ordered VS0.5Se1.5 [Pmm2] by HSE06+D3(BJ) → net magnetic moment 0.33 μB per atom
CoIr5Si3 [I-4m2] by HSE12s (remark: doubtful) → net magnetic moment 0.20 μB per atom